First-principles data

Task: estimate the transition-state theory on ωB97M-V//r2SCAN+rVV10 with a CCSD(T) cluster correction result for the reaction Si2H6(g) + H* → Si2H5* + H2(g) (exchange with a surface group; the molecule's Si atom gives one of its own H atoms to the leaving group, and takes the surface's) at a surface Si atom on Si(001)-(2×1)-H surface (2.36 nm² cell) (remark: not checked against measurements).
Answer: log10 of the rate of crossing the barrier in s⁻¹ (from the gas at 1 Torr, per free site, 400 °C) -11.0, log10 of the rate of crossing the barrier in s⁻¹ (from the gas at 1 Torr, per free site, 600 °C) -7.6, log10 of the rate of crossing the barrier in s⁻¹ (from the gas at 1 Torr, per free site, 800 °C) -5.4, log10 of the rate of crossing the barrier in s⁻¹ (from the gas at 1 Torr, per free site, 1000 °C) -3.8, log10 of the rate constant of crossing the barrier in s⁻¹ (from the adsorbed state, 400 °C) -3.5 and log10 of the rate constant of crossing the barrier in s⁻¹ (from the adsorbed state, 600 °C) 0.5

Task: estimate the transition-state theory on r2SCAN+rVV10 result for the etch step (*NH)2(*O)SiF + HF(g) → (*NH)2SiF2 + *OH (HF breaking the Si-O back bond; NH in place of two of the site's O neighbours) on hydroxylated α-cristobalite SiO2(101) (4.9 OH/nm², single silanols) (1.63 nm² cell) (remark: this method missed its lab check on barriers).
Answer: log10 of the rate of crossing the barrier in s⁻¹ (from the gas at 1 Torr, per free site, 250 °C) -7.4, log10 of the rate of crossing the barrier in s⁻¹ (from the gas at 1 Torr, per free site, 600 °C) -3.5, log10 of the rate constant of crossing the barrier in s⁻¹ (from the adsorbed state, 25 °C) -15.5, log10 of the rate constant of crossing the barrier in s⁻¹ (from the adsorbed state, 250 °C) -3.7 and log10 of the rate constant of crossing the barrier in s⁻¹ (from the adsorbed state, 600 °C) 2.5